## HfSi5N8 (C2/m)
HSE06 results
calculated band gap E_g: 3.47 eV

## Ti3VIr2O (Fd-3m), (311) surface
PBEsol results
specific surface energy: 2.56 J/m2

## As1 B1 O6 Si1(100) surface (P212121), against: CdTe
HSE06, as a correction to r2SCAN+rVV10 results
IP (HSE06): 11.00 eV
electron affinity (EA) from the HSE06 hybrid functional: 4.25 eV

## Al1 Mn1 Zr1 (Cmcm)
r2SCAN, from the Fermi surface results
mean plasma frequency: 2.64 eV

## Bi3 Mo1 O12 Si1 V1 (P1)
r²SCAN results
volume: 13.4 A^3/atom

## As4 C12 F31 I1 N12 (P1)
rev-vdW-DF2 results
volume: 14.1 A^3/atom

## Al1 Cu17 P9 (Pmm2)
r²SCAN results
volume: 13.6 A^3/atom

## Co1 La1 Si3(010) surface (C2/m), spin polarisation off
r²SCAN results
specific surface energy: 1.23 J/m2